monoclinic ordered Al0.5Ga0.5As (space group Cm, No. 8), (010) slab, 6.0 Å thin film by HSE06@PBE -> electron affinity (EA) 4.24 eV
monoclinic La2Pt3AuSi4 (space group C2, No. 5), Ge_Si (site 1 of 2), site fraction 1/12 by DFT (PBEsol) -> a 6.122 angstrom, length of lattice vector b 9.963 angstrom, c 6.122 angstrom, ⟨d⟩ from the doped site to its 4 NNs 2.503 angstrom, change in average atomic volume 0.540 %
cubic HfCoSi (space group F-43m, No. 216) by DFT (PBEsol) -> formation energy from the elements -0.63 eV per atom
Y2PN (space group P4/mmm) by PET-OMat-S (machine-learned potential) -> θ_D from elastic constants 476.4 K
monoclinic CaBe2As2 (space group C2/m, No. 12) by DFT (PBE) (remark: doubtful) -> average high-frequency dielectric constant 10.36, mean long-wavelength refractive index 3.219
L12 Pd3Au, (111) slab, 4.5 Å thin film by DFT (PBEsol) -> E_surf 1.54 J m-2
Si2SnGe (space group P4/mmm) by PET-OMAD-S (machine-learned potential) -> formation energy from the elements 0.30 eV per atom
Nb3Te4 (space group P63/m), (0001) surface, 3.6 Å film by optB88-vdW -> work function φ 4.48 eV
zincblende zinc(II) oxide, (110) slab, 6.4 Å thin film by PBE0@PBE -> ionization potential 7.84 eV [lab value: ZnO (P63mc): ionisation energy 7.82 eV (photothreshold)]
GeSi5 (space group Imm2), (100) surface, 7.8 Å film, hydrogen-capped by DFT (PBE) -> electron affinity (EA) 3.50 eV
zinc-blende ZnSe (space group F-43m), (110) surface, 10.1 Å film by DFT (PBEsol) -> ionization potential 5.67 eV [lab value: ionisation energy 6.82 eV ((110) face, photothreshold)]
hexagonal titanium monocarbide (space group P63/mmc, No. 194), (10-10) slab, 6.2 Å thin film by DFT (PBEsol) -> work function φ 3.74 eV [lab value: TiC (Fm-3m): work function 3.35 eV (thermionic emission)]